Simulation summary

Compound & Symmetry & Case & Method & Remark & Result \\
\hline
α-cristobalite SiO₂(101) with a trimethylsiloxy grafting density of 2.4 nm⁻² and 2.4 OH groups per nm² & - & band of the O-H stretch of OH bonded to Si (3 modes per cell), simulation cell of 1.6 nm² & r²SCAN+rVV10 & one of several forms of this termination & mean length of the stretching bonds 0.963 Å; Cartesian force constant between the bond's two atoms (along the bond) 49.4 eV/Å² \\
HfO₂(1̄11) (monoclinic, hydroxylated, terminal OH 2.3/nm², bridging OH 2.3/nm²) & - & band of the skeletal bend at Hf bonded to F and six O (mixed with the skeletal bend at W bonded to five F and two O; the 2nd highest in wavenumber of 4 such; one mode per cell) at the reacting site after the step O-H* + WF6 → O-WF5* + HF, simulation cell of 1.3 nm² & PBEsol & not checked against measurements; the product may have lower forms & infrared intensity (per cell, field normal to the surface) 1.5 km/mol \\
amorphous InGaZnO₄ cooled from the melt at 270 K/ps & - & O atom (neighbours Ga at 1.82 Å (which has 3 O), Ga at 1.84 Å (4 O), Zn at 1.99 Å (4 O); 3.02 Å from the defect) at an O vacancy (charge +1; the missing O was bonded to 1 In, 1 Ga and 1 Zn; nearest metals Zn at 1.7 Å, Ga at 2.1 Å, In at 2.5 Å, Ga at 3.2 Å and Ga at 3.5 Å) & r²SCAN & a learned potential made the glass; this form is never the stable one in HSE06 & net s spin on the atom (in its PAW sphere) 0.002 electrons; net p spin on the atom (in its PAW sphere) 0.055 electrons \\
Rh & Fm-3m & Sn on Rh's site & r²SCAN & the same calculation in PBEsol missed its lab check & relaxation volume 5.4 Å³; slope of the formation energy with tensile biaxial strain in the (111) plane -139 meV/%; slope of the formation energy with tensile strain under uniaxial stress along [100] -37 meV/% \\
In-Ga-Zn oxide (amorphous, 2:1:2 metal atomic ratio) & - & O atom (bonded to 1 Ga and 3 Zn at 1.81 to 2.07 Å), undefected host, quenched structure no. 1 & HSE06 on r²SCAN geometries & such values missed their lab check; a learned potential made the glass & quadrupole coupling C_Q of ¹⁷O 2.69 MHz \\
bare Co(0001) & - & reaction Ru(tmm)(CO)3 → Ru(tmm)(CO)2* + CO* (Ru(tmm)(CO)3 = tricarbonyl(trimethylenemethane)ruthenium) at a full inhibitor layer of bis(dimethylamino)dimethylsilane (bound by SiMe2(NMe2)2 → SiC6H17N2* + ½ H2; 0.7 per nm²), 1.47 nm² cell & r²SCAN+rVV10 & not checked against measurements; from a constrained structure, not a true saddle & transition-state energy (relative to the separated reactants) -2.48 eV; shift of the transition-state energy by the inhibitor (inhibited less uninhibited surface, each at its best site) 0.19 eV \\
molybdenum film growth reaction MoF₆(g) + 3 HCOOH(g) → Mo(s) + 3 CO₂(g) + 6 HF(g) & - & - & ωB97M-V with measured sublimation enthalpies & this method missed its lab check & reaction enthalpy at 298 K -0.84 eV \\
Hf(OMe)4 adsorbed on amorphous Si3N4 with 4.3 NH2 and 4.3 NH per nm² & - & 0.86 intact molecules per nm² & rev-vdW-DF2//r²SCAN+rVV10 & not checked against measurements; one small patch, and a learned potential made the glass; counts from the monomer, though the vapour can be largely dimers; the surface is metastable, as it has a lower form & adsorption energy (negative if bound) -1.97 eV \\
4H-SiC & - & Ir replacing Si (Ir_Si), Si(h) site, total magnetization 0 μ_B (q = +1) and 1 μ_B (q = 0) & HSE06 & - & mass-weighted displacement ΔQ between the charge states (+1/0) 0.70 amu^½ Å; largest displacement of an atom between the charge states (+1/0) 0.08 Å \\
diamond cubic Si & Fd3̄m, No. 227 & Si–Sn defect pair (Siᵢ–Sn_Si), total magnetic moment 1 μB for q = +1 and 0 μB for q = 0, metastable configuration at q = +1 & r²SCAN & one charge is never the lowest (negative U); it has rearranged away from the named sites; the pair isn't bound at some charges; one vibration describes it poorly; such barriers missed their lab check, and real ones can be far lower & classical capture barrier from the configuration-coordinate curves (hole capture at charge 0) 0.01 eV \\
Cu cluster with 5 atoms on Pt(111) & - & lowest-energy structure found, unreacted with the surface & PBEsol & the same calculation in r2SCAN+rVV10 missed its lab check & binding energy per atom against isolated adatoms (positive if bound) 0.26 eV; energy to detach one atom as an isolated adatom 0.42 eV; energy per atom relative to the bulk metal 0.22 eV; binding energy per atom against free atoms (positive if bound) 3.86 eV; energy to split into adsorbed clusters of 3 and 2 atoms 0.64 eV \\
Ru(0001) (clean surface) & - & tricarbonyl(2,3-dimethylbutadiene)ruthenium adsorbed on a full inhibitor layer of aniline (bound by aniline → C6H6N* + ½ H2; 1.9 per nm²), 1.57 nm² supercell, gas pressure 10 Pa & transition-state theory on rev-vdW-DF2//r²SCAN+rVV10 & not checked against measurements; it binds more strongly between the inhibitors; with estimated vibrations & log10 of the equilibrium fractional coverage by the intact molecule, ignoring reactions (250 °C) -8.6 \\
reaction of HF with GeH(GeH₃)₃ in water to give GeHF(GeH₃)₂ and GeH₄ & - & non-ionized species at 1 mol·L⁻¹ in pure water, solvent not modeled explicitly & ωB97M-V/C-PCM//B3LYP-D4 & checked against only a few measurements & Gibbs energy of reaction at 25 °C -13.5 kJ/mol \\
aqueous conversion of [TiF(H2O)5]³⁺ (octahedral, singlet) to [TiF(H2O)6]³⁺ (pentagonal bipyramidal, singlet) & - & balanced with H2O(l) & r²SCAN-D4/SMD//B3LYP-D4 with no outer waters & not checked against measurements & standard Gibbs energy change at 25 °C 3.5 kJ/mol \\